r²SCAN gives amorphous Si0.4La0.37Al0.23O1.236N0.309 (remark: a learned potential made the glass) a calculated gap with tail states of 3.330 eV. HSE predicts that amorphous Si0.47Y0.41Al0.12O0.922N0.542 (remark: a learned potential made the glass) has a calculated gap with tail states of 4.360 eV. HSE predicts that amorphous La50Si28Al22 oxide (remark: a learned potential made the glass) has a calculated gap with tail states of 5.515 eV. r²SCAN predicts that amorphous Sr0.42Si0.37Al0.21O0.784N0.461 (remark: a learned potential made the glass) has a calculated gap with tail states of 2.720 eV. r²SCAN predicts that amorphous Si54Sr29Ta17 oxynitride with 35% N (remark: a learned potential made the glass) has a calculated gap with tail states of 2.837 eV. HSE gives amorphous Si79Al21 oxynitride with 35% N (remark: a learned potential made the glass) a calculated gap with tail states of 4.512 eV. HSE predicts that amorphous Si0.71Sc0.29O1.565N0.193 (remark: a learned potential made the glass) has a calculated gap with tail states of 4.822 eV. r²SCAN predicts that amorphous 89.5SiO2·5.3Al2O3·5.3MgO (remark: a learned potential made the glass) has a calculated gap with tail states of 4.936 eV.